HSE06 (relaxed in HSE06) run on Cl on O's site in amorphous InGaZnO4, at an O site originally bonded to Ga at 1.86 Å, Zn at 1.97 Å, In at 2.21 Å (remark: a learned potential made the glass; not checked against measurements; one site in one model; includes a lasting rearrangement of the glass) finished: (1+/1−) transition level below the conduction band = -0.64 eV
r2SCAN-D4//ωB97X-D3(BJ) run on gas-phase dissociative ionization e⁻ + YCp → Y⁺ + Cp + 2 e⁻ (remark: not checked against measurements; a ground state's spin is unsure) finished: thermochemical onset at 0 K = 9.85 eV